DFT results

formula  symmetry  case  method  full-matrix-element hole mobility [cm² V⁻¹ s⁻¹]
Sc2TiO5  Cmcm  carriers: holes  full matrix elements in PBEsol, on HSE06's bands  18